DFT results

amorphous InGaZnO4 of low density (4.75 g/cm³), Ga atom (bonded to 4 O; 2.94 Å from the defect) at interstitial H (charge -1; as a hydroxyl; nearest metals Zn at 2.5 Å, In at 2.8 Å, Ga at 2.9 Å, In at 2.9 Å and Ga at 3.5 Å) / DFT-r2SCAN (remark: such values missed their lab check; a learned potential made the glass; it may ionize in a larger cell; metals trap two of the electrons, and in HSE06 such forms are almost never as stable as charge +1; includes a lasting rearrangement of the glass) / NQCC C_Q for Ga-71: -7.9 MHz / asymmetry parameter η of the electric field gradient tensor: 0.66